Computed values

Q: What does DFT (r2SCAN) give for an O atom (bonded to 2 In and 2 Zn; 3.36 Å from the defect) at an O vacancy holding one H (charge +1; as H on metal; the missing O was bonded to 3 In and 1 Zn; nearest metals Zn at 1.6 Å, In at 2.1 Å, In at 2.6 Å, Zn at 3.0 Å and In at 3.0 Å) in In-Ga-Zn oxide (amorphous, 5:1:3 metal atomic ratio) (remark: not checked against measurements; a learned potential made the glass; without the cell's charged background, about 0.2 eV higher per unit of positive charge; with the core hole its sign may differ)?
A: The initial-state O 1s binding-energy shift (relative to its element's mean in the defect-free film) is 0.05 eV and the initial-state O 1s binding-energy shift (relative to the same atom without the defect) is -0.02 eV.

Task: estimate the r2SCAN + dilute-defect thermodynamics result for Siᵢ in CoSi [P2₁3] (having pushed one Co off its site) (remark: not checked against measurements; may not be converged with the cell's size).
Answer: effective formation energy at low temperature (stoichiometric crystal) 6.52 eV

Task: estimate the PBEsol + SOC + Boltzmann transport result for face-centered cubic Ir(111) coated with a thin melt-quenched Si₃N₄ film (layer of 48 atoms per nm², mean of 2 samples, 102 Å² surface cell) (remark: the same calculation in r2SCAN missed its lab check; a learned potential made the layer).
Answer: diffuseness 1 - p of electron scattering (share of drift momentum lost, 0 if specular) 0.818 and added resistivity times thickness per surface of a thick film 5.10 μΩ cm nm

Q: What does rev-vdW-DF2//r2SCAN+rVV10 give for the reaction Hf* + 4 F* + 2 SiBr4(g) → Hf vacancy + HfF2Br2(g) + 2 SiFBr3(g) at a top Hf atom (originally bonded to 6 F) on HfF4(100) (1.52 nm² cell) (remark: r2SCAN+rVV10 missed its lab check on which materials etch)?
A: The overall reaction energy per atom removed is 2.17 eV.

Q: What does r2SCAN on HSE06 geometries give for a nearest-neighbor N_Si–B_Si pair in Si-I (charge -1, spin 1/2, about C3v symmetry, nucleus: Si with 4 Si at 2.35 to 2.36 Å, 3.42 Å from the atom with the most spin, mean of 3 alike) (remark: sensitive to the k-mesh; the isotropic part lacks core polarization)?
A: The isotropic ²⁹Si hyperfine coupling a is -51.4 MHz and the axial ²⁹Si hyperfine coupling b (A∥ = a + 2b) is -2.92 MHz.

Q: What does HSE06 (partly with r2SCAN force constants) + T-matrix and Boltzmann transport give for Asᵢ in c-In₂O₃ (charge +3, no free-carrier scattering, 1e20 defects/cm³) (remark: the same calculation in r2SCAN missed its lab check on dopants that give free carriers; the defect's scattering is probably a little low; rough, as an atom is too loosely held to be harmonic)?
A: The reduction of the lattice thermal conductivity at 300 K is 59 % and the added thermal resistivity at 300 K is 110 m K/kW.

Q: What does DFT (r2SCAN) give for Ge_Ga with added H near the a-Al₂O₃/a-InGa₃Zn₂O₈ interface (2.1 Å into the amorphous InGa3Zn2O8 from interface 1) (remark: one site in one model; this method missed its lab check)?
A: The O-H bond length (charge state +2) is 1.002 Å, the harmonic O-H stretch wavenumber (charge state +2) is 2989 cm-1, the anharmonic O-H stretch wavenumber (charge state +2) is 2571 cm-1, the harmonic O-D stretch wavenumber (charge state +2) is 2176 cm-1 and the anharmonic O-D stretch wavenumber (charge state +2) is 1960 cm-1.

Task: estimate the rev-vdW-DF2 result for CCCHCH(O)O on W(110).
Answer: net Bader charge on the adsorbate -2.70 e, work function change on adsorption (one adsorbate per 1.14 nm²) -0.35 eV and highest harmonic wavenumber of the adsorbate 3042 cm-1

Q: What does rev-vdW-DF2 give for the reaction Al(CH3)3* + TiCl4* → Al(CH3)3Cl* + TiCl3* on Al-terminated Al3Ti(110) (remark: this method missed its lab check; further bonds break past the saddle)?
A: The activation barrier from the separately adsorbed reactants is 1.45 eV.

Q: What does r2SCAN+rVV10 give for W(NtBu)2(NMe2)2 adsorbed on Si0.5Ge0.5(100)-(2×1), with one H on each dimer atom (coverage 0.41 per nm², intact) (remark: one random arrangement of the alloy)?
A: The deformation energy of the surface is 0.01 eV, the deformation energy of the adsorbate is 0.02 eV, the interaction energy of the deformed adsorbate and surface is -0.74 eV and the nonlocal dispersion term of the adsorption energy is -0.59 eV.

Task: estimate the ωB97X-D3(BJ) result for the gas-phase reaction of PtCl₂(CO)₂ with H₂ giving the oxidative-addition product PtH₂Cl₂(CO)₂.
Answer: reaction entropy at 298 K and 1 bar -107.3 J/(mol K) and zero-point contribution to the reaction enthalpy 17.6 kJ/mol

Task: estimate the harmonic transition-state theory on r2SCAN+rVV10//rev-vdW-DF2 result for the reaction CHCHCCHCHC* → CCHCHCCHC* + H* on Si-terminated C49-TiSi2(021) (axes a < c < b) (remark: the same calculation in rev-vdW-DF2 missed its lab check on barriers; the surface itself rearranges).
Answer: log10 of the forward rate constant in s⁻¹ (200 °C) 5.6, log10 of the forward rate constant in s⁻¹ (300 °C) 7.1 and log10 of the forward rate constant in s⁻¹ (400 °C) 8.1

Q: What does r2SCAN-D4//ωB97X-D3(BJ) give for the gas-phase dissociative electron attachment e⁻ + MoO(OMe) → MoO⁻ + OCH3 (remark: not checked against measurements; a ground state's spin is unsure)?
A: The thermochemical threshold energy at 0 K is 3.48 eV.

Task: estimate the transition-state theory on rev-vdW-DF2//r2SCAN+rVV10 result for MoF6 adsorbed on amorphous Si2N2O with 1.7 NH2, 3.4 OH and 3.4 NH per nm² (1.18 nm² cell) (remark: not checked against measurements; includes a surface proton's move; one patch of a glass that a learned potential made; the slab has a lower form).
Answer: Arrhenius activation energy of molecular desorption (250 °C) 0.89 eV, log10 of the rate constant of molecular desorption in s⁻¹ (150 °C) 7.9, log10 of the rate constant of molecular desorption in s⁻¹ (250 °C) 9.9, log10 of the rate constant of molecular desorption in s⁻¹ (350 °C) 11.3 and log10 of the rate constant of molecular desorption in s⁻¹ (450 °C) 12.3

Q: What does ωB97M-V//r2SCAN+rVV10 give for NO/m-ZrO₂(1̄11) (clean surface) (coverage 0.75 per nm², intact) (remark: not checked against measurements)?
A: The adsorption energy (negative if bound) is -0.43 eV.

Task: estimate the HSE06 on r2SCAN+rVV10 geometries result for Hf₀.₅Zr₀.₅O₂:La (Pca2₁, 6.25% cation-site substitution, 1.56% of O sites vacant for charge balance) ((111) film at +3% biaxial strain, one quasi-random Hf15Zr15La2O63 cell, lowest unconstrained path found for polarization reversal in 32 formula units).
Answer: calculated band gap (at the transition state) 5.01 eV

Task: estimate the r2SCAN+rVV10 result for a C atom (bonded to 2 H and 2 C; one of 2 alike) of intact adsorbed (benzene)(1,3-cyclohexadiene)ruthenium on bare RuAl(110) (coverage 1.00 per nm²) (remark: partly dissociated, with a bond stretched by over 18%; at best metastable, as a reacted form is lower).
Answer: shortest bond length C-H 1.09 Å, longest bond length C-H 1.10 Å, shortest bond length C-C 1.51 Å, longest bond length C-C 1.54 Å and height above the adsorbate-free surface's top heavy atom 4.7 Å

Q: What does B2GP-PLYP-D3(BJ)//ωB97X-D3(BJ) give for the electron-attachment-induced cleavage of vapor-phase C₆HF₅ into neutral C₆F₅ and the atomic hydrogen anion (parent molecule: pentafluorobenzene) (remark: not checked against measurements)?
A: The thermochemical threshold energy at 0 K is 4.56 eV.

Q: What does DFT (r2SCAN) give for an O atom (bonded to 2 In and 1 Ga; 2.76 Å from the defect) at an O vacancy holding two H (charge 0; as two H on metals; the missing O was bonded to 3 In and 1 Ga; nearest metals Ga at 1.9 Å, In at 2.3 Å, In at 2.4 Å, In at 2.8 Å and In at 3.6 Å) in InGaZnO₄ (amorphous, low density, 5.53 g/cm³) (remark: such values missed their lab check; a learned potential made the glass; includes a lasting rearrangement of the glass; the sign means little, as η is near 1)?
A: The quadrupole coupling C_Q of ¹⁷O is 4.36 MHz and the field-gradient asymmetry η is 0.92.

Task: estimate the DFT-LDA result for polar orthorhombic (Pca21) ZrO2 with Al on 12.5% of the cation sites, Ti on 6.25% of the cation sites and compensating vacancies on 3.12% of the O sites (stress-free, one quasi-random Zr26Al4Ti2O62 cell) (remark: not checked against measurements; uncertain, as one strain is very soft).
Answer: Hill bulk modulus 172 GPa and Hill shear modulus 78 GPa

Task: estimate the transition-state theory on r2SCAN+rVV10 result for MoCl5 adsorbed on a full inhibitor layer of phenol (bound by phenol → C6H5O* + ½ H2; 2.6 per nm²), less one molecule per cell, on Mo(110) (clean surface) (1.54 nm² cell) (remark: not checked against measurements; with estimated vibrations).
Answer: Arrhenius activation energy of molecular desorption (400 °C) 6.18 eV, log10 of the prefactor of molecular desorption in s⁻¹ (400 °C) 18.1, log10 of the rate constant of molecular desorption in s⁻¹ (250 °C) -41.5, log10 of the rate constant of molecular desorption in s⁻¹ (400 °C) -28.2 and log10 of the rate constant of molecular desorption in s⁻¹ (550 °C) -19.8

Task: estimate the hybrid DFT (HSE06) result for Si_Te in paratellurite (TeO₂) (remark: a further charge may be stable).
Answer: highest stable charge 0.00 e and lowest stable charge -2 e

Task: estimate the rev-vdW-DF2 result for the bond scission of adsorbed CH₃NH₂ that gives CH₂NH₂* and H* on ruthenium (0001).
Answer: C-H distance in the transition state (breaking bond) 1.51 Å, magnitude of the transition state's imaginary frequency (rigid slab) 990 cm-1, net Bader charge on the adsorbate in the transition state -0.02 e and zero-point correction to the forward barrier -0.17 eV

Task: estimate the transition-state theory with Eckart tunneling on ωB97M-V//ωB97X-D3(BJ) result for the gas-phase formation of Ir(HCOO)(CO)₃ and CH₃CHCH₂ from Ir(CH₂CHCH₂)(CO)₃ and HCOOH by protonolysis (remark: this method missed its lab check on rates).
Answer: log10 of the reaction probability per collision (100 °C, high-pressure limit) -19.7, log10 of the reaction probability per collision (200 °C, high-pressure limit) -16.7, log10 of the reaction probability per collision (300 °C, high-pressure limit) -14.7 and log10 of the reaction probability per collision (400 °C, high-pressure limit) -13.3